PET-MAD-S 1.6 (machine-learned potential) run on MoGeSi (space group I4mm), under biaxial strain of +3% in the (001) plane, other dimensions fixed finished: energy relative to the unstrained cell = 34.74 meV/atom, mean in-plane stress, positive in tension = 12.44 GPa
GFN1-xTB (tight binding) run on Al4PAs2Sb (space group R3m), +0.5% strain applied along the [0001] axis finished: energy relative to the unstrained cell = 0.186 meV/atom, uniaxial stress, positive in tension = 0.522 GPa
HSE06@PBE run on Mo2S3Te (space group Pmn21) finished: calculated smallest direct gap = 1.076 eV
GGA-PBEsol run on In2GaAlO6 (space group R3), +1.5% biaxial strain in the (10-10) plane finished: lattice constant c = 13.96 Å, density = 6.343 g/cm³, mean distance to the nearest neighbour = 1.982 Å, shortest distance from Al to its first shell of neighbours = 1.925 Å, longest distance from Al to its first shell of neighbours = 1.988 Å, strain normal to the (10-10) plane = -1.242 %